First-principles data

Mo2 Nb1 Si6 [C222], +1% biaxial strain parallel to (001)
functional: SevenNet-0 (machine-learned potential)
lowest optical phonon at the zone centre (negative if imaginary): 90.26 cm⁻¹

Se1 Si2 Te1 Zr2 [P4mm], +1% biaxial strain parallel to (110)
functional: HSE06
lowest optical phonon at the zone centre (negative if imaginary): 84.86 cm⁻¹

Mo3 N4 W1 [P6̄m2], [112̄0] axis strained by +1.6%, remaining dimensions unchanged
functional: PBEsol
lowest optical phonon at the zone centre (negative if imaginary): 115.9 cm⁻¹

Br1 Cs1 F6 [R3̄m], +2.25% biaxial strain parallel to (112̄0)
functional: r2SCAN
lowest optical phonon at the zone centre (negative if imaginary): 28.13 cm⁻¹

Al2 Cu2 S3 Se1 [C2], +1% uniaxial deformation along [010]
functional: PBEsol
lowest optical phonon at the zone centre (negative if imaginary): 72.94 cm⁻¹

Ga5 In1 P3 Sb3 [P3m1]
functional: PET-MAD-S 1.6+D3(BJ) (machine-learned potential)
lowest optical phonon at the zone centre (negative if imaginary): 27.42 cm⁻¹

GaNbO4 [P21212]
functional: PBEsol
lowest optical phonon at the zone centre (negative if imaginary): 93.35 cm⁻¹
mean electronic relative permittivity: 6.147
mean lattice thermal conductivity at 300 K: 2.243 W/(m K)
mean lattice thermal conductivity at 300 K with a single isotope of each element: 2.244 W/(m K)
long-wavelength refractive index (mean over directions): 2.479

Cu1 Li5 [P4/mmm]
functional: HSE06
lowest optical phonon at the zone centre (negative if imaginary): 63.74 cm⁻¹